First-principles data

undercoordinated In with one dangling bond, two bonds to As and one to O near the interface of HfO2-capped, In-terminated InAs(001), 0.3 Å into the InAs from interface 1, the upper cation-terminated (001) face of InAs against HfO2, total charge 0, reaction: among the atoms of In• + HF, a step that breaks As-In and F-H and forms As-H; r2SCAN+rVV10 + transition-state theory with a kT/h prefactor (remark: one path at one site in one model; a more direct path may be much lower; not checked against measurements); log10 of the ZPE-corrected forward rate constant in s⁻¹ at 125 °C 9.5; log10 of the ZPE-corrected forward rate constant in s⁻¹ at 400 °C 11.1; log10 k_−1 (k_−1 in s⁻¹, reverse step, ZPE-corrected) at 125 °C 4.0; log10 k_−1 (k_−1 in s⁻¹, reverse step, ZPE-corrected) at 400 °C 7.9
a regular Si-O bond near the interface of amorphous La2O3 on amorphous SiO2, 2.7 Å into the amorphous SiO2 from interface 1, total charge 0, reaction: Si-O + HCl → Si-Cl + H-O; r2SCAN + transition-state theory with a kT/h prefactor (remark: one path at one site in one model; not checked against measurements); log10 of the ZPE-corrected forward rate constant in s⁻¹ at 125 °C -24.2; log10 of the ZPE-corrected forward rate constant in s⁻¹ at 400 °C -8.8; log10 k_−1 (k_−1 in s⁻¹, reverse step, ZPE-corrected) at 125 °C -29.5; log10 k_−1 (k_−1 in s⁻¹, reverse step, ZPE-corrected) at 400 °C -12.0
a Si dangling bond (backed by three C) near the interface of Al2O3 on 4H-SiC(0001), 0.9 Å into the 4H-SiC from interface 1, the Si face, (0001), of 4H-SiC against Al2O3, total charge -1, reaction: among the atoms of Si-H + H in a bond of the channel, a step that breaks C-H, Si-H, O-Al and Al-O and forms Si-C, Si-H, O-Al, Al-O, Al-H, Al-O, O-Al and Al-H; HISS + transition-state theory with a kT/h prefactor (remark: one path at one site in one model; a more direct path may be much lower; more than one step, with one saddle converged; not checked against measurements); log10 of the ZPE-corrected forward rate constant in s⁻¹ at 125 °C -0.1; log10 of the ZPE-corrected forward rate constant in s⁻¹ at 400 °C 5.4; log10 k_−1 (k_−1 in s⁻¹, reverse step, ZPE-corrected) at 125 °C -34.4; log10 k_−1 (k_−1 in s⁻¹, reverse step, ZPE-corrected) at 400 °C -14.8
N vacancy in the interfacial region of pseudomorphic Al0.5Ga0.5N on GaN(0001), 1.0 Å into the Al0.5Ga0.5N from interface 1, the Ga face, (0001), of GaN against Al0.5Ga0.5N, total charge +2, reaction: H in the N vacancy → the vacancy + H on a nearby anion; HSE06 + transition-state theory with a kT/h prefactor (remark: one path at one site in one model; not checked against measurements); log10 of the ZPE-corrected forward rate constant in s⁻¹ at 125 °C -16.9; log10 of the ZPE-corrected forward rate constant in s⁻¹ at 400 °C -4.5
a regular Al-O bond near the interface of Al2O3 on Si(001), 1.8 Å into the amorphous Al2O3 from interface 1, the upper (001) face of Si against Al2O3, total charge 0, reaction: Al-O + H2 → Al-H + H-O; HSE06 + transition-state theory with a kT/h prefactor (remark: one path at one site in one model; not checked against measurements); log10 of the ZPE-corrected forward rate constant in s⁻¹ at 125 °C -5.3; log10 of the ZPE-corrected forward rate constant in s⁻¹ at 400 °C 2.4; log10 k_−1 (k_−1 in s⁻¹, reverse step, ZPE-corrected) at 125 °C 7.0; log10 k_−1 (k_−1 in s⁻¹, reverse step, ZPE-corrected) at 400 °C 9.6
dangling bond of C3≡Si• type near the SiO2 interface with both polar faces of 4H-SiC (model 3), 0.6 Å into the 4H-SiC from interface 1, the Si face, (0001), of 4H-SiC against SiO2, total charge -1, reaction: Si-H + H in a bond of the channel → bare Si + H2; r2SCAN + transition-state theory with a kT/h prefactor (remark: one path at one site in one model; the bonds that change differ from those named; the same calculation in HSE06 missed its lab check); log10 of the ZPE-corrected forward rate constant in s⁻¹ at 125 °C -5.6; log10 of the ZPE-corrected forward rate constant in s⁻¹ at 400 °C 2.2; log10 k_−1 (k_−1 in s⁻¹, reverse step, ZPE-corrected) at 125 °C 0.8; log10 k_−1 (k_−1 in s⁻¹, reverse step, ZPE-corrected) at 400 °C 6.0
undercoordinated In with one dangling bond, two bonds to P and one to O near the interface of Al2O3-capped, In-terminated InP(001), 0.4 Å into the InP from interface 2, the lower cation-terminated (001) face of InP against Al2O3, total charge 0, reaction: In-H + H2O → In-OH + H2; r2SCAN + transition-state theory with a kT/h prefactor (remark: one path at one site in one model; an end point may not be fully relaxed; the path dips below its start; not checked against measurements); log10 of the ZPE-corrected forward rate constant in s⁻¹ at 125 °C 4.2; log10 of the ZPE-corrected forward rate constant in s⁻¹ at 400 °C 8.0
unsaturated bond on a Ge atom bonded to three O atoms, close to the interface of GeO2 on Ge(001), 3.7 Å into the amorphous GeO2 from interface 2, total charge 0, reaction: Ge-H + NH3 → Ge-NH2 + H2; HSE06 + transition-state theory with a kT/h prefactor (remark: one path at one site in one model; the bonds that change differ from those named; not checked against measurements); log10 of the ZPE-corrected forward rate constant in s⁻¹ at 125 °C -2.2; log10 of the ZPE-corrected forward rate constant in s⁻¹ at 400 °C 4.2
As DB (backed by 2 Ga) near the Al2O3/GaAs(001) interface (As-terminated GaAs), 0.7 Å into the GaAs from interface 1, the upper As-terminated (001) face of GaAs against Al2O3, total charge 0, reaction: among the atoms of As-H + H2O, a step that breaks As-H and O-H and forms As-As, Al-O and H-H; HISS + transition-state theory with a kT/h prefactor (remark: one path at one site in one model; a more direct path may be much lower; not checked against measurements); log10 of the ZPE-corrected forward rate constant in s⁻¹ at 125 °C 7.8; log10 of the ZPE-corrected forward rate constant in s⁻¹ at 400 °C 10.1; log10 k_−1 (k_−1 in s⁻¹, reverse step, ZPE-corrected) at 125 °C -1.4; log10 k_−1 (k_−1 in s⁻¹, reverse step, ZPE-corrected) at 400 °C 4.7
regular As-As bond near the Al2O3/As-terminated In0.5Ga0.5As(001) interface, 1.2 Å into the In0.5Ga0.5As from interface 1, the upper As-terminated (001) face of In0.5Ga0.5As against Al2O3, total charge 0, reaction: among the atoms of As-As + NH3, a step that breaks As-Al, O-Al and N-H and forms As-H; RPBE + transition-state theory with a kT/h prefactor (remark: one path at one site in one model; a more direct path may be much lower; the reactants have a lower arrangement; not checked against measurements); log10 of the ZPE-corrected forward rate constant in s⁻¹ at 125 °C 0.7; log10 of the ZPE-corrected forward rate constant in s⁻¹ at 400 °C 5.9
a Si dangling bond (backed by one Ge, one O and one Si) near the interface of HfO2/SiO2 on Si0.5Ge0.5(001) strained to Si, 0.4 Å into the Si0.5Ge0.5 from interface 4, the lower (001) face of Si0.5Ge0.5 against SiO2, total charge 0, reaction: Si-H + HF → Si-F + H2; RPBE + transition-state theory with a kT/h prefactor (remark: one path at one site in one model; not checked against measurements); log10 of the ZPE-corrected forward rate constant in s⁻¹ at 125 °C -3.8; log10 of the ZPE-corrected forward rate constant in s⁻¹ at 400 °C 3.3; log10 k_−1 (k_−1 in s⁻¹, reverse step, ZPE-corrected) at 125 °C -16.7; log10 k_−1 (k_−1 in s⁻¹, reverse step, ZPE-corrected) at 400 °C -4.4
O-back-bonded Si dangling bond (two Si neighbours plus one O) near SiO2 on Si(001), model 3, 0.7 Å into the Si from interface 2, total charge 0, reaction: Si-H + HF → Si-F + H2; RPBE + transition-state theory with a kT/h prefactor (remark: one path at one site in one model; an end point may not be fully relaxed; not checked against measurements); log10 of the ZPE-corrected forward rate constant in s⁻¹ at 125 °C -0.7; log10 of the ZPE-corrected forward rate constant in s⁻¹ at 400 °C 5.1
Si dangling bond bonded to two Si atoms and one Ge atom near the SiO2/strained Si0.5Ge0.5(001) interface, Si0.5Ge0.5 at the in-plane lattice constant of Si, 0.8 Å into the Si0.5Ge0.5 from interface 2, total charge 0, reaction: Si-H + H2O → Si-OH + H2; r2SCAN+rVV10 + transition-state theory with a kT/h prefactor (remark: one path at one site in one model; not checked against measurements); log10 of the ZPE-corrected forward rate constant in s⁻¹ at 125 °C -0.5; log10 of the ZPE-corrected forward rate constant in s⁻¹ at 400 °C 5.2; log10 k_−1 (k_−1 in s⁻¹, reverse step, ZPE-corrected) at 125 °C -4.2; log10 k_−1 (k_−1 in s⁻¹, reverse step, ZPE-corrected) at 400 °C 3.0
an O vacancy near the interface of SiO2 on Si0.75Ge0.25(001) strained to Si, 5.7 Å into the amorphous SiO2 from interface 1, total charge 0, reaction: Si-Si + NH3 → Si-NH2 + H-Si; r2SCAN+rVV10 + transition-state theory with a kT/h prefactor (remark: one path at one site in one model; an end point may not be fully relaxed; may include a change elsewhere in the stack; not checked against measurements); log10 of the ZPE-corrected forward rate constant in s⁻¹ at 125 °C -2.1; log10 of the ZPE-corrected forward rate constant in s⁻¹ at 400 °C 4.3; log10 k_−1 (k_−1 in s⁻¹, reverse step, ZPE-corrected) at 125 °C -16.0; log10 k_−1 (k_−1 in s⁻¹, reverse step, ZPE-corrected) at 400 °C -3.9
regular Si-O bond near the interface of SiO2 on the polar faces of GaN, 1.4 Å into the amorphous SiO2 from interface 2, the N face, (000-1), of GaN against SiO2, total charge 0, reaction: Si-O + H2 → Si-H + H-O; HSE06 + transition-state theory with a kT/h prefactor (remark: one path at one site in one model; the bonds that change differ from those named; may include a change elsewhere in the stack; not checked against measurements); log10 of the ZPE-corrected forward rate constant in s⁻¹ at 125 °C -26.6; log10 of the ZPE-corrected forward rate constant in s⁻¹ at 400 °C -10.2; log10 k_−1 (k_−1 in s⁻¹, reverse step, ZPE-corrected) at 125 °C -3.8; log10 k_−1 (k_−1 in s⁻¹, reverse step, ZPE-corrected) at 400 °C 3.3
a Si dangling bond (backed by two N and one O) near the interface of SiO2 on Si3N4, 0.7 Å into the amorphous Si3N4 from interface 2, total charge +1, reaction: Si-H → bare Si + H on a nearby anion; HISS + transition-state theory with a kT/h prefactor (remark: one path at one site in one model; the reactants have a lower arrangement; not checked against measurements); log10 of the ZPE-corrected forward rate constant in s⁻¹ at 125 °C -8.6; log10 of the ZPE-corrected forward rate constant in s⁻¹ at 400 °C 0.4
(Ga2Al)≡N• dangling bond near the Si3N4/polar Al0.25Ga0.75N interfaces, 0.8 Å into the Al0.25Ga0.75N from interface 2, the N face, (000-1), of Al0.25Ga0.75N against Si3N4, total charge 0, reaction: N-H → bare N + H on a nearby anion; HSE06 + transition-state theory with a kT/h prefactor (remark: one path at one site in one model; not checked against measurements); log10 of the ZPE-corrected forward rate constant in s⁻¹ at 125 °C -8.6; log10 of the ZPE-corrected forward rate constant in s⁻¹ at 400 °C 0.4; log10 k_−1 (k_−1 in s⁻¹, reverse step, ZPE-corrected) at 125 °C 3.3; log10 k_−1 (k_−1 in s⁻¹, reverse step, ZPE-corrected) at 400 °C 7.4
a Ge dangling bond (backed by two Ge and one Si) near the interface of SiO2 on relaxed Si0.25Ge0.75(001), 0.5 Å into the Si0.25Ge0.75 from interface 2, total charge 0, reaction: Ge• + H2O → Ge-OH + H; RPBE + transition-state theory with a kT/h prefactor (remark: one path at one site in one model; the released atom ends up bonded, not free; an end point may not be fully relaxed; more than one step, with one saddle converged; not checked against measurements); log10 of the ZPE-corrected forward rate constant in s⁻¹ at 125 °C -9.3; log10 of the ZPE-corrected forward rate constant in s⁻¹ at 400 °C 0.0
regular Si-O bond near the interface of HfO2/SiO2 on a Si0.75Ge0.25(001) layer strained to Si, 1.7 Å into the amorphous SiO2 from interface 1, the upper (001) face of Si0.75Ge0.25 against SiO2, total charge 0, reaction: among the atoms of Si-O + H2, a step that breaks Hf-H and H-H and forms O-H and Si-H; r2SCAN+rVV10 + transition-state theory with a kT/h prefactor (remark: one path at one site in one model; a more direct path may be much lower; not checked against measurements); log10 of the ZPE-corrected forward rate constant in s⁻¹ at 125 °C -25.0; log10 of the ZPE-corrected forward rate constant in s⁻¹ at 400 °C -9.3; log10 k_−1 (k_−1 in s⁻¹, reverse step, ZPE-corrected) at 125 °C 2.4; log10 k_−1 (k_−1 in s⁻¹, reverse step, ZPE-corrected) at 400 °C 6.9
O vacancy near the interface of amorphous Al2O3 on single-layer WSe2, 1.7 Å into the amorphous Al2O3 from interface 1, total charge 0, reaction: the O vacancy + H2 → 2 H on its cations; RPBE + transition-state theory with a kT/h prefactor (remark: one path at one site in one model; may include a change elsewhere in the stack; not checked against measurements); log10 of the ZPE-corrected forward rate constant in s⁻¹ at 125 °C 2.6; log10 of the ZPE-corrected forward rate constant in s⁻¹ at 400 °C 7.1; log10 k_−1 (k_−1 in s⁻¹, reverse step, ZPE-corrected) at 125 °C -7.5; log10 k_−1 (k_−1 in s⁻¹, reverse step, ZPE-corrected) at 400 °C 1.1
a Ga dangling bond (backed by three N) near the interface of SiO2 on the polar faces of Al0.25Ga0.75N, 0.6 Å into the Al0.25Ga0.75N from interface 1, the metal face, (0001), of Al0.25Ga0.75N against SiO2, total charge 0, reaction: among the atoms of Ga-H + H2O, a step that breaks Ga-H and O-H and forms Ga-O and H-H; r2SCAN+rVV10 + transition-state theory with a kT/h prefactor (remark: one path at one site in one model; a more direct path may be much lower; not checked against measurements); log10 of the ZPE-corrected forward rate constant in s⁻¹ at 125 °C 0.7; log10 of the ZPE-corrected forward rate constant in s⁻¹ at 400 °C 5.9
near-interface trivalent silicon (two Si back bonds, one O back bond), HfO2 on Si(001), 0.6 Å into the Si from interface 2, the lower (001) face of Si against HfO2, total charge 0, reaction: Si-H + H2O → Si-OH + H2; r2SCAN+rVV10 + transition-state theory with a kT/h prefactor (remark: one path at one site in one model; not checked against measurements); log10 of the ZPE-corrected forward rate constant in s⁻¹ at 125 °C -6.7; log10 of the ZPE-corrected forward rate constant in s⁻¹ at 400 °C 1.5; log10 k_−1 (k_−1 in s⁻¹, reverse step, ZPE-corrected) at 125 °C -19.4; log10 k_−1 (k_−1 in s⁻¹, reverse step, ZPE-corrected) at 400 °C -6.0
O vacancy close to an interface in the HfO2:Al/SiO2/Si(001) stack, 0.2 Å into the amorphous HfO2 from interface 3, the second interface of SiO2 with HfO2, total charge +1, reaction: H in the O vacancy → the vacancy + H on a nearby anion; HSE06 + transition-state theory with a kT/h prefactor (remark: one path at one site in one model; an end point may not be fully relaxed; more than one step, with one saddle converged; not checked against measurements); log10 of the ZPE-corrected forward rate constant in s⁻¹ at 125 °C -12.5; log10 of the ZPE-corrected forward rate constant in s⁻¹ at 400 °C -1.9
oxygen vacancy near the a-ZrO2/a-Al2O3 interface, 0.9 Å into the amorphous Al2O3 from interface 1, total charge +2, reaction: H in the O vacancy + H on a nearby anion → the vacancy + H2; r2SCAN + transition-state theory with a kT/h prefactor (remark: one path at one site in one model; not checked against measurements); log10 of the ZPE-corrected forward rate constant in s⁻¹ at 125 °C 4.6; log10 of the ZPE-corrected forward rate constant in s⁻¹ at 400 °C 8.2